First-principles data

Crystal  Symmetry  Case  Functional  Remark  Energy of formation [eV]
Ga₂TeSe  #156  neutral Te vacancy (V_Te) (site 2 of 2), pure-element reservoirs, 32-atom supercell  PBE+D3(BJ)  doubtful  2.3